## trigonal ScAgCoF6 (space group P321)
PBE+U results
volume: 14 Å^3/atom

## orthorhombic TlGaSeTe (space group Fmmm), +0.8% uniaxial strain along [100]
PET-OMAD-S (machine-learned potential) results
volume: 28 Å^3/atom

## HfVS4, two-dimensional (2D) nanosheet
HSE06 results
net magnetic moment μ: 0.2 μB per atom

## monoclinic Li3AuH4O4 (space group Cm)
SevenNet-l3i5 (machine-learned potential) results
remark: without LO-TO splitting
highest Γ-point phonon frequency: 3583 cm⁻¹

## TiNbC2 (space group R-3m), +1.8% shear strain between [1-100] and [11-20]
r²SCAN results
average nearest-neighbor distance: 2.185 Å
min. C–1NN distance: 2.177 Å
distance from C to its farthest first-shell neighbor: 2.230 Å

## cubic ordered InSb0.75As0.25 (space group P-43m), on the lattice of Ga4Sb3As
GGA-PBEsol results
average nearest-neighbor distance: 2.551 Å
⟨d_NN⟩ (In site, 4-fold coordination): 2.601 Å

## hexagonal Th5Sn3 (space group P6_3/mcm)
GGA-PBEsol results
remark: without LO-TO splitting
highest Γ-point phonon frequency: 157 cm⁻¹

## monoclinic Co2Ni2GeSi3 (space group Pm), -3% biaxial strain in the (100) plane
MACE-MPA-0 (machine-learned potential) results
energy difference ΔE with respect to the unstrained lattice: 18.43 meV/atom
mean in-plane normal stress in the tension-positive convention: -8.220 GPa

## rhombohedral AgAl (space group R-3m), started as R-3m
LAK results
remark: doubtful: it includes the strain energy of another functional's geometry
relative total energy (Cmmm phase taken as zero): -83.78 meV/atom

## Sc2Ti2O7 (space group C2/m), +1.5% biaxial strain in the (010) plane, other dimensions held
PET-OMat-S (machine-learned potential) results
energy difference ΔE with respect to the unstrained lattice: 6.128 meV/atom
mean in-plane normal stress in the tension-positive convention: 4.710 GPa

## Al4HfZrC5 (space group R3m)
revTPSS results
remark: doubtful: it includes the strain energy of another functional's geometry
ΔE_f: -0.5 eV atom⁻¹

## hexagonal Na8InHg3Pb4 (space group P-6m2)
GGA-PBE results
density of states within about 0.4 eV of the Fermi energy: 0.299 states/eV per atom

## monoclinic Ti2AlN3 (space group C2/m)
r²SCAN results
ΔE_f: -1.7 eV atom⁻¹

## rhombohedral VAl3O6 (space group R3)
PET-OMat-S+D3(BJ) (machine-learned potential) results
volume: 9 Å^3/atom

## tetragonal LaTeCl (space group P4/nmm), -3.6% uniaxial strain along [110]
AM05 results
theoretical direct gap E_g,dir: 0.459 eV

## In3ScAl2N6 (space group P31m), -0.8% uniaxial strain along [11-20]
HSEsol results
theoretical direct gap E_g,dir: 2.204 eV